Within HSE06, calcite-type manganese carbonate is found to have a computed widest band gap in the vicinity of the Fermi level of 5.440 eV, a computed HOMO-LUMO energy gap ΔEHL of 5.440 eV and a largest on-site spin moment of 4.609 μB. Experimentally, it has an ordered moment of 5 μB (calcite, for Mn).